formula  symmetry  system  functional  spin polarisation near the Fermi level [%]  largest spin moment on one atom [μB]  energy relative to the unstrained cell [meV/atom]  mean in-plane stress, positive in tension [GPa]
Au$_2$CrO$_2$  No. 164  (0001)-plane biaxial strain: +1%, cell clamped out of plane  HSE06  75.25  2.603  2.652  3.304